Simulation summary

When amorphous aluminum silicon zirconium boron oxynitride (Si/(Al+Si+Zr+B) = 0.37, Zr/(Al+Si+Zr+B) = 0.15, B/(Al+Si+Zr+B) = 0.11, N/(N+O) = 0.33) is calculated with r²SCAN+rVV10 (remark: a learned potential made the glass), the density ρ is 3.289 g/cm^3, the modulus of elasticity is 139 GPa, the mean number of nearest neighbours around a cation is 4.32, the average bond length is 1.816 angstrom and the formation energy is -2.43 eV per atom.

When amorphous Fe0.55B0.34Zr0.11 is calculated with r²SCAN (remark: a learned potential made the glass), the density ρ is 6.905 g/cm^3, the average coordination number is 11.5, the average bond length is 2.465 angstrom and the formation energy is -0.119 eV per atom.